crystal	space group	system	method	remark	result
amorphous ternary oxide containing gallium and zinc in a mole ratio of 1 to 5	-	O atom (bonded to 4 Zn; 3.04 Å from the defect) at an O vacancy (charge +2; the missing O was bonded to 4 Zn; nearest metals Zn at 1.6 Å, Zn at 1.9 Å, Zn at 2.2 Å, Zn at 2.5 Å and Zn at 3.1 Å)	LAK on r²SCAN geometries	such values missed their lab check; a learned potential made the glass; includes a lasting rearrangement of the glass; the sign means little, as η is near 1	quadrupole coupling C_Q of ¹⁷O 1.58 MHz
substitutional F at the O site in amorphous In$_{2}$O$_{3}$	-	at an O site with original In–O bond lengths of 2.05, 2.11, 2.20 and 2.23 Å	DFT (r2SCAN)	a learned potential made the glass; not checked against measurements; one site in one model	Fermi level, counted upwards from the conduction band minimum, at which the ion takes two electrons and parts into a neutral O vacancy and a distant ion (charge +1) 1.24 eV
Al,Mo co-doped antipolar orthorhombic Pbca Hf$_{0.5}$Zr$_{0.5}$O$_{2}$ with 12.5% Al and 6.25% Mo on the cation sites	-	fully relaxed, single Hf$_{13}$Zr$_{13}$Al$_{4}$Mo$_{2}$O$_{64}$ SQS	HSE06 on r²SCAN+rVV10 geometries	not checked against measurements	energy relative to the polar Pca21 phase 47.1 meV per formula unit
Ga on Hf's site near the interface of amorphous HfO2 on amorphous InGaZn4O7	-	1.2 Å into the amorphous HfO2 from interface 2, at a site bonded to 6 O, Fermi level at the VBM of amorphous InGaZn4O7, against α-Ga and hcp Hf	DFT (r2SCAN)	one site in one model; not checked against measurements	formation energy (charge 0) 6.68 eV
GaN	-	calcium-cadmium pair (Ca$_{\mathrm{Ga}}$–Cd$_{\mathrm{Ga}}$), total spin moment of 0 μB in the 0 charge state and 1 μB in the -1 charge state	DD-r²SCAN	the spin is unsure; may be a broken-symmetry spin state; from an extrapolated curve; such values missed their lab check	relaxation energy (charge 0, from the geometry of charge -1) 0.51 eV; Huang Rhys factor (charge 0, from the geometry of charge -1) 14
the gas-phase insertion WH2Cp2 + SiF2 → WH(SiHF2)Cp2	-	-	PBE0-D3(BJ)//ωB97X-D3(BJ)	the same calculation in ωB97M-V missed its lab check on activation energies	activation enthalpy at 298 K (from separated reactants, singlet path) 70.5 kJ/mol
antiparallel PbBr$_{2}$ bilayer built from CdI$_{2}$-type layers, AbC AcB stacked	-	site letters run upward through the stack, cations lowercase and anions uppercase	DFT (LDA)	not checked against measurements	interlayer spacing between the facing atomic planes 2.765 Å; electrostatic potential step (vacuum above minus below) -33.0 mV; interlayer shear mode of rigid layers 14.8 cm-1; interlayer breathing mode of rigid layers 24.6 cm-1; mean electrostatic potential at the upper layer's atoms minus the lower's -36.9 mV
Pt(111), with a quarter layer of O in fcc hollows (2×2)	-	C atom (in C8H10O2Ru; bonded to 2 H, C and Ru; one of 2 alike) of the adsorbed product of the step Ru(dmbd)(CO)3 → Ru(dmbd)(CO)2* + CO* (dmbd = 2,3-dimethylbutadiene), coverage 0.94 per nm²	r²SCAN+rVV10	the program warned about the relaxation's electronic state; the product may have lower forms	bond length C-H 1.08 Å; bond length C-C 1.43 Å; bond length C-Ru 2.18 Å; height above the adsorbate-free surface's top heavy atom 3.2 Å
C diffusion along the Σ3 (112)[1-10] symmetric tilt grain boundary in fcc Cu	-	-	DFT-PBEsol	the same calculation in r2SCAN missed its lab check	energy of the substitutional C above the most stable state of C there 0.99 eV; energy of the interstitial C above the most stable state of C there 0.00 eV
perovskite BaZrO$_{3}$ supercell of 8 formula units with 1 Zr replaced by Mg and another 2 by Ta	-	energetically most favorable arrangement found, stress-free cell (P4/m)	DFT-PBEsol	not checked against measurements	lowest zone-center optical phonon (40-atom cell, no LO-TO splitting) 46 cm-1; highest zone-center optical phonon (40-atom cell, no LO-TO splitting) 810 cm-1
amorphous ternary oxide containing indium and zinc in a mole ratio of 1 to 3	-	O atom (of those within 4 Å) whose 1s level changes most at interstitial H (charge -1)	LAK ΔSCF on r²SCAN geometries	not checked against measurements; a learned potential made the glass; without the cell's charged background, about 0.2 eV higher per unit of positive charge; some sites may ionize in a larger cell; some sites aren't minima in HSE06; some sites include a lasting rearrangement of the glass; most sites probably have a lower form	core-level O 1s binding-energy shift (relative to its element's mean in the defect-free film, mean over 28 sites) -0.40 eV; core-level O 1s binding-energy shift (relative to its element's mean in the defect-free film, lowest of 28 sites) -0.92 eV; core-level O 1s binding-energy shift (relative to its element's mean in the defect-free film, highest of 28 sites) 0.59 eV; core-level O 1s binding-energy shift (relative to its element's mean in the defect-free film, mean over the 7 sites where it's bonded to 2 In and 2 Zn) -0.42 eV; core-level O 1s binding-energy shift (relative to its element's mean in the defect-free film, mean over the 13 sites where it's bonded to 1 In and 3 Zn) -0.31 eV; core-level O 1s binding-energy shift (relative to its element's mean in the defect-free film, mean over the 5 sites where it's bonded to 4 Zn) -0.44 eV
a-In–Ga–Zn–O with cation ratio In:Ga:Zn = 2:1:2	-	O atom (bonded to 1 In, 1 Ga and 1 Zn; 3.12 Å from the defect) at interstitial H (charge -1; as a hydroxyl; nearest metals Zn at 2.5 Å, In at 2.8 Å, In at 3.0 Å, In at 3.1 Å and Zn at 3.2 Å)	DFT (r2SCAN)	such values missed their lab check; a learned potential made the glass; metals trap two of the electrons, and in HSE06 such forms are almost never as stable as charge +1	quadrupole coupling C_Q of ¹⁷O 4.56 MHz; field-gradient asymmetry η 0.55
alpha-quartz SiO2	P3221	interstitial B, net spin 1 μB at charge +2 and 0 μB at charge +1, in a metastable form at charge +1	DD-r²SCAN	one charge is never the lowest (negative U); one vibration describes it poorly; such barriers missed their lab check, and real ones can be far lower	Marcus capture barrier (electron capture at charge +2) 0.35 eV; classical capture barrier from the configuration-coordinate curves (hole capture at charge +1) 0.98 eV; Marcus capture barrier (hole capture at charge +1) 0.61 eV
tetragonal TiSrO$_{3}$	-	manganese-for-titanium substitution (Mn$_{\mathrm{Ti}}$), total spin moment of 3 μB in the 0 charge state and 4 μB in the -1 charge state	HISS	depends on the cell's size; may include a distortion of the host itself; such values missed their lab check	vertical emission energy if radiative (electron capture at charge 0) 0.27 eV; vertical photoionization energy (electron release from charge -1) 3.25 eV; vertical emission energy if radiative (hole capture at charge -1) 0.81 eV; vertical photoionization energy (hole release from charge 0) 3.79 eV
bare monoclinic HfO2(-111)	-	C atom (in C6H16NSi; bonded to 3 H and C; one of 4 alike) of reacted SiH3(NiPr2) (split into C6H16NSi (on O) and H (on Hf)), coverage 0.76 per nm²	PBEsol ΔSCF on r²SCAN+rVV10 geometries	not checked against measurements; other products may be lower	core-level C 1s binding-energy shift (relative to C bonded to 3 H and C in gaseous SiH3(NiPr2)) -0.32 eV
cubic AlOs	#221	free-standing wire, 1.47 nm across and running along [100],, 38 atoms per unit cell, composition Al$_{19}$Os$_{19}$, T = 300 K, transport along the wire axis	RPBE on rescaled r²SCAN geometries	not checked against measurements; functionals differ widely on its moments	ballistic conductance 17.9 G₀; ballistic conductance per cross-sectional area 0.795 ×10¹⁵ S/m²; ratio to the bulk's ballistic conductance per area 0.645; ratio to the bulk's conductivity (at the same constant relaxation time) 0.435; share of the ballistic conductance in the majority spin channel 49 %
hydroxylated monoclinic ZrO2(-111), with 4.5 bridging OH per nm²	-	surface Zr atom (bonded to 6 O, and to N of the adsorbate; 1.1 Å below the adsorbate-free surface's top heavy atom) beside the adsorbed product of the step O-H* + Ta(NtBu)(NEt2)3 → O-Ta(NtBu)(NEt2)2* + HNEt2, coverage 0.75 per nm²	HSE06 ΔSCF on r²SCAN+rVV10 geometries	its lab check passed, but had no case like this; its calibration, in a metal, may not carry over; the product may have lower forms; less sure for a transition metal in a compound	core-level Zr 3d5/2 binding energy (from the vacuum level of the adsorbate-free surface, calibrated to one measured line) 186.14 eV
CoAl	Pm-3m	in tension along [211], other stresses relaxed	DFT (r2SCAN)	run without spin, though a magnetic state lies lower at the highest stress	transverse strain (perpendicular to the load and to [01-1], at 1% tensile strain) -0.2 %; transverse strain (perpendicular to the load and to [01-1], at 2.5% tensile strain) -0.3 %; transverse strain (perpendicular to the load and to [01-1], at 5% tensile strain) -0.6 %; transverse strain (perpendicular to the load and to [01-1], at 7.5% tensile strain) -0.8 %; transverse strain (perpendicular to the load and to [01-1], at 10% tensile strain) -0.9 %; transverse strain (perpendicular to the load and to [01-1], at 12.5% tensile strain) -1.0 %
a-In–Ga–Zn–O with cation ratio In:Ga:Zn = 5:1:6	-	O atom (bonded to 1 In and 3 Zn; 3.17 Å from the defect) at interstitial H (charge -1; as H on metal; nearest metals Zn at 1.7 Å, Zn at 1.9 Å, In at 2.3 Å, Zn at 2.5 Å and Zn at 3.1 Å)	DFT (r2SCAN)	such values missed their lab check; a learned potential made the glass; usually not the lowest form at this charge; includes a lasting rearrangement of the glass	quadrupole coupling C_Q of ¹⁷O -1.64 MHz; field-gradient asymmetry η 0.57
Ga single atom + 21.8° 5/7 tilt GB (N-N bonds) in free-standing h-BN monolayer	-	-	r²SCAN+rVV10	not checked against measurements	barrier to pass through the sheet from where it lands (from above) 2.59 eV; barrier to pass through the sheet from where it lands (from below) 2.59 eV
an O vacancy with added F near the interface of orthorhombic HfO2(100) on amorphous SiO2	-	0.3 Å into the orthorhombic HfO2 from interface 1	hybrid DFT (HSE06)	one site in one model; includes a wider rearrangement of the stack; not checked against measurements	binding energy (positive if bound) relative to a free F atom (charge +1 before and after) 6.95 eV
Ga vacancy near the Si$_{3}$N$_{4}$ interface on both polar faces of Al$_{0.25}$Ga$_{0.75}$N	-	3.9 Å into the Al0.25Ga0.75N from interface 2, the N face, (000-1), of Al0.25Ga0.75N against Si3N4, at a site bonded to 4 N, Fermi level at the VBM of Al0.25Ga0.75N, against α-Ga	DFT (r2SCAN)	one site in one model; not checked against measurements	formation energy (charge +1) 6.57 eV; formation energy (charge 0) 7.18 eV
cubic Al$_{2}$Pt	#225	C1 (fluorite) structure, hydrostatic pressure held at 4 GPa, pulled along [111] with the remaining stresses relaxed to that hydrostatic state, stress and strain zeroed after pressurization	DFT (r2SCAN)	-	lowest phonon frequency (over a small supercell's wavevectors without the translations, negative if imaginary, at 12.5% tensile strain) 0.26 THz
the gas-phase protolysis IrCl3 + CH3CH(CH3)OH → Ir(CH3CH(CH3)O)Cl2 + HCl	-	-	CCSD(T)//ωB97X-D3(BJ)	the same calculation in ωB97M-V missed its lab check on transition metals' reaction enthalpies; strong spin-orbit coupling is left out	reaction enthalpy at 298 K -2.8 kJ/mol